DFT results

bare Mo(110), surface Mo atom (bonded to 10 Mo, and to 3 C of the adsorbate; 0.1 Å above the adsorbate-free surface's top heavy atom) beside reacted thiophene (rearranged), coverage 0.89 per nm² / PBEsol ΔSCF on r2SCAN+rVV10 geometries (remark: its lab check passed, but had no case like this; other products may be lower) / core-level Mo 3d5/2 binding energy (from the Fermi level, calibrated to one measured line) 227.78 eV / core-level Mo 3d5/2 binding-energy shift (relative to the substrate's own line) -0.11 eV
amorphous SiO2 sandwiched between Mo(110) electrodes with 1.8 additional O atoms/nm², Mo atom (bonded to 10 Mo at 2.59 to 3.15 Å; in the electrode's outer plane) in a stack / r2SCAN ΔSCF (remark: atoms' shifts narrowly missed their lab check; one small model of the interface; the stack has a lower, rebuilt form) / core-level Mo 3d5/2 binding energy (from the Fermi level, calibrated to one measured line) 227.83 eV / core-level Mo 3d binding-energy shift (relative to the mean line inside the electrode) -0.24 eV
Si-terminated bare CoSi2(111) surface (outermost trilayer Si-Co-Si), Mo atom (bonded to 6 C, and to Si of the surface) of intact adsorbed Mo(CO)6, coverage 0.91 × 10¹⁴ cm⁻² / r2SCAN ΔSCF on r2SCAN+rVV10 geometries (remark: its lab check passed, but had no case like this; its calibration, in a metal, may not carry over; at best metastable, as a reacted form is lower; less sure for a transition metal in a compound) / core-level Mo 3d5/2 binding energy (from the Fermi level, calibrated to one measured line) 228.65 eV
amorphous SiO2 with 4.1 OH per nm², Mo atom (bonded to O and 4 Cl, and to O of the surface) of intact adsorbed MoOCl4, coverage 0.69 per nm² / r2SCAN ΔSCF on r2SCAN+rVV10 geometries (remark: its lab check passed, but had no case like this; one small patch, and a learned potential made the glass; the surface is metastable, as it has a lower form; its calibration, in a metal, may not carry over; less sure, as electrons probably drifted into a level that the hole pulls down; functionals disagree widely; less sure for a transition metal in a compound) / core-level Mo 3d5/2 binding energy (from the vacuum level of the adsorbate-free surface, calibrated to one measured line) 239.20 eV
amorphous Si3N4 bearing 4.3 NH2 groups and 4.3 NH groups per square nanometer, Mo atom (in C6MoO6; bonded to 6 C) of reacted Mo(CO)6 (turned into C6H2MoNO6 (with NH2 from the slab, on Si)), coverage 0.86 × 10¹⁴ cm⁻² / HSE06 ΔSCF on r2SCAN+rVV10 geometries (remark: its lab check passed, but had no case like this; one small patch, and a learned potential made the glass; the surface is metastable, as it has a lower form; its calibration, in a metal, may not carry over; other products may be lower; less sure for a transition metal in a compound) / core-level Mo 3d5/2 binding energy (from the vacuum level of the adsorbate-free surface, calibrated to one measured line) 232.12 eV
NH-terminated TiN(111) (1 ML of NH on the sites of the next N layer), Mo atom (in ClMoO2; bonded to 2 O and Cl, and to N of the surface) of the adsorbed product of the step N-H* + MoO2Cl2 → N-MoO2Cl* + HCl, coverage 1.08 × 10¹⁴ cm⁻² / RPBE ΔSCF on r2SCAN+rVV10 geometries (remark: its lab check passed, but had no case like this; an idealized termination; its calibration, in a metal, may not carry over; the product may have lower forms; less sure for a transition metal in a compound) / core-level Mo 3d5/2 binding energy (from the Fermi level, calibrated to one measured line) 230.32 eV
monoclinic ZrO2(-111) hydroxylated to 4.5 bridged OH groups/nm², Mo atom (in ClMoO2; bonded to 2 O and Cl, and to 2 O of the surface) of the adsorbed product of the step O-H* + MoO2Cl2 → O-MoO2Cl* + HCl, coverage 0.75 × 10¹⁴ cm⁻² / r2SCAN ΔSCF on r2SCAN+rVV10 geometries (remark: its lab check passed, but had no case like this; its calibration, in a metal, may not carry over; the product may have lower forms; less sure, as electrons probably drifted into a level that the hole pulls down; functionals disagree widely; less sure for a transition metal in a compound) / core-level Mo 3d5/2 binding energy (from the vacuum level of the adsorbate-free surface, calibrated to one measured line) 237.30 eV
clean c-TaN(100) with a distorted structure, Mo atom (bonded to 2 O and 2 Cl, and to N of the surface) of intact adsorbed MoO2Cl2, coverage 0.65 × 10¹⁴ cm⁻² / r2SCAN ΔSCF on r2SCAN+rVV10 geometries (remark: its lab check passed, but had no case like this; the thin slab distorts; the surface is metastable, as it has a lower form; the slab is probably too thin, so it may be 0.4 eV off; its calibration, in a metal, may not carry over; less sure for a transition metal in a compound) / core-level Mo 3d5/2 binding energy (from the Fermi level, calibrated to one measured line) 228.68 eV
monoclinic HfO2(010) between Mo(110) electrodes, Mo atom (bonded to 13 Mo at 2.54 to 3.25 Å; 2.2 Å into the electrode from the electrode's outer plane) in a stack / PBEsol ΔSCF on r2SCAN geometries (remark: atoms' shifts narrowly missed their lab check; one small model of the interface) / core-level Mo 3d5/2 binding energy (from the Fermi level, calibrated to one measured line) 228.13 eV / core-level Mo 3d binding-energy shift (relative to the mean line inside the electrode) -0.05 eV / initial-state part of the Mo 3d shift (relative to the mean line inside the electrode) -0.07 eV / final-state (screening) part of the Mo 3d shift (relative to the mean line inside the electrode) 0.02 eV